Calculated properties

crystal & space group & case & functional & remark & ΔE$_{sub}$ [eV] \\
\hline
Sr$_{4}$Zr$_{4}$O$_{11}$ & P1 & point defect Y$_{Zr}$ (site 4 of 4), 1 in 8 & BLYP & doubtful: it includes the strain energy of another functional's geometry & -0.56 \\
NiAl$_{7}$ & Fm-3m & point defect Sn$_{Al}$ (next to 12 Al), 1 in 28 & HSE06 hybrid DFT & - & 1.34 \\
delafossite LaCuO$_{2}$ & R-3m & point defect Ge$_{Cu}$, 1 in 8 & r2SCAN meta-GGA & - & 0.61 \\
L12-ordered Au$_{3}$Cu & - & point defect Hf$_{Au}$, 1 in 24 & GGA-PBEsol & - & -1.24 \\